Simulation summary

A surface Zn atom (bonded to 4 O; 1.3 Å below the adsorbate-free surface's top heavy atom; one of 3 alike) beside intact adsorbed Si2H6 on hydroxyl-terminated wurtzite ZnO(0001) with bridging OH at a surface density of 5.6 nm⁻² (adsorbed at a surface density of 0.92 × 10¹⁴ per cm²) was studied in HSE06 ΔSCF on r2SCAN+rVV10 geometries (remark: its lab check passed, but had no case like this; the slab has an unscreened polarization field; the slab's own field lowers the top's lines by roughly 0.2 eV against the substrate's; at best metastable, as a reacted form is lower; a bond of the surface opens), where its binding energy offset of the zinc 2p3/2 photoemission peak from the substrate's own peak equals 0.68 eV.